Simulation summary

| crystal | space group | method | imaginary part of the interband dielectric function at 3 eV | imaginary part of the interband dielectric function at 5 eV |
|---|---|---|---|---|
| Nb5Si2Sb | I4/mcm | r²SCAN | 13 | 12 |